Simulation summary

Within vdW-DF3-opt1, AlSiS3 in P-31m is found to have a volume of 19 Å³/atom.